Calculations on a Ga atom (bonded to 4 O; 3.62 Å from the defect) at an O vacancy holding one H (charge +1; as H on metal; the missing O was bonded to 2 In and 2 Ga; nearest metals Ga at 1.8 Å, In at 2.1 Å, Ga at 2.3 Å, In at 2.5 Å and In at 3.6 Å) in melt-quenched amorphous InGaZnO<sub>4</sub> (quench rate 270 K/ps) with r2SCAN (remark: such values missed their lab check; a learned potential made the glass) yield a NQCC C_Q for Ga-71 of 18.6 MHz and a quadrupolar asymmetry of 0.64.